Computed values

[r²SCAN+U] Mg7O11Th2 in P4/nmm, no. 129: ΔEf = -3.37 eV per atom
[r²SCAN+rVV10] InSbTe4 in P2/m, no. 10: ΔEf = -0.14 eV per atom
[r2SCAN] Be6Mn2Si in P-3m1, no. 164: ΔEf = -0.16 eV per atom
[r2SCAN] TbSnGe in Cmcm: ΔEf = -0.70 eV per atom
[r²SCANh] Ag16Cd7PdGe8S32 in P1: ΔEf = -0.45 eV per atom
[r2SCAN] Ba3Zr3O8 in P4/mmm: ΔEf = -3.36 eV per atom
[r2SCAN] Li2Ti2As2O in I4/mmm: ΔEf = -1.46 eV per atom
[r2SCAN] Ni2Pt3 in R-3m, no. 166: ΔEf = -0.05 eV per atom
[r2SCAN] Ba3Hf5O13 in Pmma, no. 51: ΔEf = -3.65 eV per atom
[r2SCAN] AlNiPd3Si3 in R3, no. 146: ΔEf = -0.45 eV per atom
[r2SCAN] La12NaO24Sn2V in R3, no. 146: ΔEf = -3.23 eV per atom
[r²SCAN+rVV10] α-OSn in P4/nmm, no. 129: ΔEf = -1.43 eV per atom; vs measured: formation enthalpy = -286.8 kJ/mol (tetragonal, 298.15 K)
[r²SCAN+rVV10] V8GaC4 in C2/m: ΔEf = -0.55 eV per atom
[r²SCAN+rVV10] Cd2Te3Zn in Cc, no. 9: ΔEf = -0.52 eV per atom
[r2SCAN] BeGa23Nb5O48P in P1, no. 1: ΔEf = -2.22 eV per atom
[r2SCAN] TaPd10Cu4 in C2/m: ΔEf = -0.14 eV per atom
[r²SCAN+D4] AuBi2Pt2Te4 in P-3m1, no. 164: ΔEf = -0.28 eV per atom
[r2SCAN] Bi5Gd3O12 in I-43m, no. 217: ΔEf = -2.24 eV per atom
[r2SCAN] Ba2Pd6Si in P-3m1: ΔEf = -0.54 eV per atom
[r²SCAN+rVV10] K2S6Sb2Ti in P-3, no. 147: ΔEf = -1.02 eV per atom
[r2SCAN] Sc7As3Se in P4/nmm: ΔEf = -1.22 eV per atom
[r²SCAN+rVV10] BaLa5Ni4B4ON5 in P4/mmm: ΔEf = -1.29 eV per atom
[r²SCAN+rVV10] N4Si2W in R3m, no. 160: ΔEf = -1.17 eV per atom
[r2SCAN] Al7Ga2 in Immm, no. 71: ΔEf = 0.04 eV per atom